Calculated properties

Q: What does PBEsol give for orthorhombic potassium niobate (shear strain of +1.12% between the [001] and [100] directions)?
A: The static dielectric constant κ is 80.0.
Experiment gives unstrained KNbO3 (perovskite, Amm2) a static permittivity of 700 (298 K).